DFT results

- acetylacetone (enol) adsorbed on amorphous SiO2 with 4.1 OH per nm², coverage 0.69 per nm², intact: r2SCAN+rVV10 (remark: one small patch, and a learned potential made the glass; the surface is metastable, as it has a lower form) deformation energy of the surface 0.17 eV, deformation energy of the adsorbate 0.03 eV, interaction energy of the deformed adsorbate and surface -1.34 eV, nonlocal dispersion term of the adsorption energy -0.43 eV